First-principles data

DFT (r2SCAN) gives B on C's site in 4H-SiC [P63mc] (4H polytype, charge 0, nearly C3v symmetry, atom: the defect's B, with 4 Si as neighbours) a largest wavenumber from the one-atom partial Hessian (rest of the lattice frozen) of 796 cm-1, a single-atom vibrational frequency along the axis of intermediate stiffness with all other atoms frozen of 729 cm-1, a single-atom vibrational frequency in the softest direction with all other atoms frozen of 584 cm-1 and an ω$_E$ (stiffest axis, all other atoms clamped, 96-site cell, 1 k-point) of 761 cm-1.
HSE06 at r²SCAN's lattice predicts that the oxygen-gallium pair (O$_\text{N}$–Ga$_\text{Al}$) in aluminum nitride (AlN) (charge -1, C1 but nearly Cs symmetry, atom: the defect's O, with 3 Al as neighbours) has a largest wavenumber from the one-atom partial Hessian (rest of the lattice frozen) of 660 cm-1.
DFT (r2SCAN) predicts that the sulfur-nitrogen pair (S$_\text{As}$–N$_\text{As}$) in gallium(III) arsenide (GaAs) (charge +1, Cs symmetry, atom: the defect's S, with 4 Ga as neighbours) (remark: the cell may be too small) has a largest wavenumber from the one-atom partial Hessian (rest of the lattice frozen) of 246 cm-1, a single-atom vibrational frequency along the axis of intermediate stiffness with all other atoms frozen of 237 cm-1 and a single-atom vibrational frequency in the softest direction with all other atoms frozen of 197 cm-1.